Computed values

solid Nd(C12H22NO2)3 (C12H22NO2 has SMILES CCC(C=C([O-])C(C)(C)C)=NCCOC), molecular crystal, space group P-1, 2 formula units per primitive cell by rev-vdW-DF2 => mean Nd-O bond length 2.486 Å, mean Nd-N bond length 2.582 Å, shortest intermolecular H-H contact 1.88 Å, shortest intermolecular C-H contact 2.68 Å, shortest intermolecular C-C contact 3.43 Å, shortest intermolecular Nd-C contact 4.07 Å